1. In5GaP3As3 [Cm], neutral As vacancy (site 2 of 3), 36-atom cell, from the pure elements: SevenNet-l3i5 (machine-learned potential) energy of formation 2.3 eV
2. In5Ag2Ca [No. 71]: r2SCAN+SOC electronic DOS in a window of about ±0.4 eV centered on the Fermi energy 0.296 states/eV per atom
3. Sn4AuIr [No. 123]: r2SCAN+SOC (remark: doubtful: it includes the strain energy of another functional's geometry) ΔE_f -0.2 eV/atom
4. AgPt4La [No. 216]: MS0 electronic DOS in a window of about ±0.4 eV centered on the Fermi energy 0.591 states/eV per atom
5. Mg2Cd2SeTe3 [R3m], neutral Te vacancy (site 3 of 3), 32-atom cell, from the pure elements: GGA-PBEsol energy of formation 2.7 eV
6. K3H2F [No. 71]: SCAN+rVV10 m_e* 0.68 m0
7. Ta15PbBaO32 [No. 146]: MACE-MPA-0 (machine-learned potential) (remark: doubtful: the cell and its end members may not have kept one structure) E_mix (ref. Ba2Ta15O32 and Pb2Ta15O32, both R-3) -0.022 meV/atom
8. Hf6CuAs2 [P-62m], (10-10) surface, 19.0 Å film: r²SCAN electronic DOS in a window of about ±0.2 eV centered on the Fermi energy 0.749 states/eV per atom
9. GaAu4La2Ge3 [No. 21], Sn_Ge (4-fold site), on 1 of 9 sublattice sites: r²SCAN energy of substitution 0.0 eV
10. Ag3BaSb2 [No. 12]: GGA-PBEsol B_0 57 GPa
11. SnCuAg2 [No. 123], Cu_Sn (q = 0), 32-atom simulation cell: GGA-PBEsol electronic DOS in a window of about ±0.4 eV centered on the Fermi energy 0.289 states/eV per atom
12. VCu3STe3 [No. 160]: HSE06 elastic constant C33 51.92 GPa, elastic constant C44 19.31 GPa, Poisson's ratio (Hill) 0.243, longitudinal sound velocity v_l (polycrystalline) 3.242 km s⁻¹, polycrystalline transverse sound velocity 1.889 km s⁻¹, Debye temperature from elastic wave velocities 213.4 K
13. Ga4Al2P3Sb3 [P3m1], Sn substituting for Ga (site 4 of 4), 1 in 12: r²SCAN a-axis lattice constant 4.142 Å, c-axis length 20.16 Å, avg. dopant–NN distance (4 neighbors) 2.710 Å, relative change in volume per atom 1.686 %
14. RuMnCaGe2 [No. 119]: r²SCAN electronic DOS in a window of about ±0.2 eV centered on the Fermi energy 0.403 states/eV per atom, spin polarization near the Fermi level -17.52 %, largest atomic spin magnetic moment 3.317 Bohr magnetons
15. ordered Ga0.625Al0.375As0.25Sb0.75 [No. 6], V_Sb (q = 0) (site 4 of 6), 32-atom simulation cell: r²SCAN average outward breathing displacement of the defect's nearest neighbours -0.099 Å, maximum host-atom displacement Δr_max 0.716 Å
16. InAu4Pd [No. 12], (100) surface plane, 8.7 Å slab: GGA-PBEsol (remark: doubtful) electronic DOS in a window of about ±0.2 eV centered on the Fermi energy 0.497 states/eV per atom